DFT results

When Ni substituting for Ge in rutile GeO2 in P42/mnm (1 in 16) is calculated with DD-r2SCANH, the calculated energy separation between the highest filled and lowest empty states is 3.359 eV. We ran PBEsol on CoNiMn2 in P4/mmm and found that its net magnetization is 2.2 μ_B/atom. When beta-RbCrCl3(1 0 0) (thickness t = 18.0 Å) is calculated with SOGGA (remark: not the ground state), the ionisation energy is 3.4 eV. When neutral palladium on the vanadium site in VPd5Au2 in I4/mmm (32 atoms per supercell, pure elements as reference) is calculated with PBEsol (remark: doubtful: it relaxed to a cell whose proportions differ from the given one's by over 8%), the defect formation energy is 0.8 eV.